DFT results

Hf3NbIn2 (space group Cmmm); DFT-r2SCAN; density of electronic states at ε_F: 0.69 per eV per atom